Within r²SCAN+rVV10, the AuCl4K5(010) surface (C2/m) (thickness t = 8.9 Å) is found to have an electron affinity of 1.20 eV.
Within DFT-HSE06, the Cl4Gd2S(001) surface (C2/c) (thickness t = 10.3 Å) is found to have an electron affinity of 3.93 eV.